DFT results

## Sc8N7 [No. 225], wavelength: 555, thickness: 200
PBEsol, for the best-conducting or the mean polarisation results
remark: above a zero of ε1 at 1.14 eV that is too damped to count
lowest plasmon excitation energy (polarization-averaged or polarized along the best-conducting direction): 12.88 eV

## Hg9Al2Ge4F24 [No. 147]
r²SCAN+D4, for the best-conducting or the mean polarisation results
lowest plasmon excitation energy (polarization-averaged or polarized along the best-conducting direction): 4.44 eV

## Pu2C3-type thorium sesquicarbide
r²SCAN, for the best-conducting or the mean polarisation results
remark: above a zero of ε1 at 0.24 eV that is too damped to count
lowest plasmon excitation energy (polarization-averaged or polarized along the best-conducting direction): 15.23 eV

## Pd2PtZnAl2 [No. 26]
r²SCAN, for the best-conducting or the mean polarisation results
remark: above a zero of ε1 at 2.66 eV that is too damped to count
lowest plasmon excitation energy (polarization-averaged or polarized along the best-conducting direction): 18.69 eV

## Zn2GaAl3 [No. 63]
r²SCAN, for the best-conducting or the mean polarisation results
lowest plasmon excitation energy (polarization-averaged or polarized along the best-conducting direction): 14.82 eV

## ZnGa3Al2As6 [No. 157]
r²SCAN, for the best-conducting or the mean polarisation results
remark: above a zero of ε1 at 0.71 eV that is too damped to count
lowest plasmon excitation energy (polarization-averaged or polarized along the best-conducting direction): 15.99 eV

## K3Ge [No. 1], wavelength: 555, thickness: 200
r²SCAN, for the best-conducting or the mean polarisation results
remark: above a zero of ε1 at 1.86 eV that is too damped to count
lowest plasmon excitation energy (polarization-averaged or polarized along the best-conducting direction): 4.64 eV

## Sc17CO6N10 [No. 12], wavelength: 555, thickness: 200
PBEsol, for the best-conducting or the mean polarisation results
remark: above a zero of ε1 at 1.76 eV that is too damped to count
lowest plasmon excitation energy (polarization-averaged or polarized along the best-conducting direction): 13.18 eV